Calculated properties

Formula  Space group  Method  Result
Y6SnSi2  No. 71  DFT (r2SCAN)  magnetic moment per atom 0.02 Bohr magnetons per atom
WFe2Ni6  C2/m  DFT (r2SCAN)  D(E_F) 0.90 per eV per atom
PuTe2  P4/nmm  r2SCAN+rVV10  mean Bader basin volume V_Bader of Pu 22.2 Å^3; mean Bader basin volume V_Bader of Te 33.5 Å^3
NaGe6As6  No. 12  DFT (r2SCAN)  interband contribution to ε_2 at 3 eV 14; interband contribution to ε_2 at 5 eV 13
Cu7Ag  No. 2  DFT (r2SCAN)  real part of the dielectric constant at a wavelength of 633 nm -10; ε_2 at 633 nm 7.6
CsMgZnCl5  No. 15  r2SCAN+rVV10  mean Bader basin volume V_Bader of Cs 36.0 Å^3; mean Bader basin volume V_Bader of Mg 5.7 Å^3; mean Bader basin volume V_Bader of Zn 12.6 Å^3; mean Bader basin volume V_Bader of Cl 32.5 Å^3
TiVW  No. 156  DFT (r2SCAN)  modulus of elasticity in shear 71.2 GPa; elastic modulus 188 GPa; Poisson ratio 0.32; crystal density 10.2 g/cc; bulk modulus B 177 GPa; elastic anisotropy index Aᵁ 0.19
TlMnAlF6  Imma  r2SCAN+U  formation energy from the elements -3.17 eV atom⁻¹